Computed values

Within HSE06 hybrid DFT, Ni2AuZn [P4/mmm, No. 123] (remark: doubtful: the cell isn't fully relaxed) is found to have a density of states within about 0.4 eV of the Fermi level of 0.367 states/eV per atom, a spin polarisation near the Fermi level of -41.63 % and a largest spin moment on one atom of 0.571 μB.
Within HSE12, L12 Fe3Ga [Pm-3m, No. 221] is found to have a density of states within about 0.4 eV of the Fermi level of 0.369 states/eV per atom, a spin polarisation near the Fermi level of -41.28 % and a largest spin moment on one atom of 2.890 μB. Experiment gives Fe3Ga (Fm-3m) an ordered moment of 2.18 μB (for Fe, 298 K, site D).
PtNi5Ga2 [I4/mmm, No. 139] was studied in r2SCAN+rVV10, where its density of states within about 0.4 eV of the Fermi level equals 0.625 states/eV per atom, its spin polarisation near the Fermi level equals -52.61 % and its largest spin moment on one atom equals 0.474 μB.
Within rVV10, a bismuth-on-tellurium substitution (Bi_Te) in UAsTe [P4/nmm, No. 129] (1 in 8) is found to have a density of states within about 0.4 eV of the Fermi level of 1.686 states/eV per atom, a spin polarisation near the Fermi level of 78.77 %, a net spin moment of the cell of 17.85 μB and a largest spin moment on one atom of 2.088 μB.